Simulation summary

Formula  Symmetry  System  Functional  Result
BiTeO4  Cc  V_O^0 (site 3 of 8), pure-element reservoirs, 24-atom supercell  SevenNet-0 (machine-learned potential)  formation energy 1.72 eV
pyrochlore gadolinium zirconate  -  P_O (next to 4 Gd), 1 of 28 replaced  optPBE-vdW  net spin moment of the cell 57 μB; largest spin moment on one atom 6.785 μB
Al5NP3As  Imm2  -  HSE06  calculated band gap 1.90 eV
CoNi2 intermetallic  P-3m1  (0001) surface, thickness t = 12.0 Å  WC  work function 4.90 eV